DFT results

r2SCAN meta-GGA predicts that Ca$_2$Pt$_2$Zn [No. 71] has a density of 8.53 g/cm³, an energy above competing phases of -29 meV/atom, a cohesive energy of 4.35 eV/atom and a states at Fermi level of 0.40 per eV per atom.

r2SCAN+U gives FeI$_2$ [No. 58] a largest altermagnetic splitting of 0.29 eV, a mean altermagnetic splitting of 0.057 eV and a lead of the best altermagnetic order over the best other of 5.6 meV per magnetic atom.

r2SCAN+U predicts that Rb$_2$NaCeF$_6$ [No. 225] has a theoretical least direct gap of 2.35 eV.

r2SCAN meta-GGA predicts that ThNi$_2$Si [No. 166] has a density of 9.47 g/cm³, an energy above competing phases of 12 meV/atom, a cohesive energy of 5.69 eV/atom and a states at Fermi level of 0.87 per eV per atom.

r2SCAN+rVV10 gives Nb$_2$O$_2$BrF$_5$ [No. 1] a volume of 17.6 Å³ per atom.

HSEsol gives Cs$_2$NaGaP$_2$ [No. 72] a volume of 28.5 Å³ per atom.

HSE06 hybrid DFT predicts that TeSe$_2$ [No. 18] has a theoretical band gap of 1.43 eV.

DFT (PBE) gives TlPrTe$_2$ [No. 166] (remark: 4f moments left out) a net moment of 0.00 μB per atom.

r2SCAN meta-GGA predicts that Zr$_2$TcAl$_3$ [No. 194] has a volume of 17.4 Å³ per atom.

r2SCAN+U gives CeY$_2$ScO$_6$ [No. 2] (remark: the magnetic order is undecided) a largest atomic moment of 0.92 μB, a magnetisation of 0.08 T and a lead of parallel spins over the best other order of 0.0 meV per magnetic atom.

DFT (PBE) predicts that RbWF$_6$ [No. 132] has a theoretical band gap of 0.22 eV.

HSE06 hybrid DFT gives KTiF$_4$ [No. 63] a theoretical band gap of 3.45 eV.

r2SCAN meta-GGA predicts that La$_2$ZrO$_2$N$_2$ [No. 139] has a theoretical band gap of 1.05 eV.

r2SCAN fit to orders, Monte Carlo gives KCuCr$_2$S$_4$ [No. 5] (transition: Curie) a Curie temperature by the fit to orders of 74 K.

r2SCAN meta-GGA gives HfRuPt$_2$ [No. 123] a volume of 15.6 Å³ per atom.

r2SCAN meta-GGA gives Heusler Fe$_2$VGa a volume of 12.2 Å³ per atom.

DFT (PBE) gives Ca$_4$Bi$_2$Sb [No. 140] a density of 5.01 g/cm³, an energy above competing phases of 81 meV/atom, a cohesive energy of 3.02 eV/atom and a states at Fermi level of 0.35 per eV per atom.

HSE06 hybrid DFT gives TlMoCl$_6$ [No. 8] a theoretical band gap of 1.29 eV.

r2SCAN meta-GGA predicts that La$_2$ScGaO$_6$ [No. 14] has a density of 6.46 g/cm³, an energy above competing phases of 9 meV/atom and a cohesive energy of 6.57 eV/atom.

r2SCAN meta-GGA predicts that InPF$_6$ [No. 166] has a volume of 14.8 Å³ per atom.

a learned potential, which relaxed it where DFT didn't predicts that Na$_2$CuF$_4$ [No. 64] has a volume, as a learned potential alone relaxes it of 12.30 Å³ per atom, a formation energy, as a learned potential alone relaxes it of -2.255 eV per atom and an energy above rivals, as a learned potential alone relaxes it of 271 meV per atom.

r2SCAN+rVV10 gives GdIrZn$_3$Ga [No. 63] a volume of 17.5 Å³ per atom.

HSE06 hybrid DFT gives Ac3AgSnS7 [P21] an energy of formation of -1.62 eV per atom.

DFT (PBE) predicts that Cs$_2$HgS [No. 225] has a net moment of 0.00 μB per atom.